DFT results

With r2SCAN, we obtain for LuNi<sub>2</sub>Al<sub>3</sub> (P6/mmm, No. 191) a mean atoms-in-molecules (AIM) basin volume for Lu of 14.9 Å^3, a mean atoms-in-molecules (AIM) basin volume for Ni of 23.4 Å^3 and a mean atoms-in-molecules (AIM) basin volume for Al of 9.9 Å^3. With r2SCAN, we obtain for La<sub>7</sub>Sn<sub>3</sub> (C2/m, No. 12) a C<sub>abs</sub>/V of a small sphere in water (400–700 nm) of 16 μm²/μm³ and a C<sub>abs</sub>/V of a small sphere in water (700–1350 nm) of 5.5 μm²/μm³. Calculations on LiBaNiF6 (Cc) with r2SCAN+U yield an energy above the convex hull of 47 meV/atom and a theoretical density of 4.08 g/cm3. Calculations on Hg2SiS4 (I-42m) with r2SCAN+rVV10 yield an effective mass of holes in the a–b plane of 1.3 m₀ and a hole effective mass along [001] of 0.53 m₀.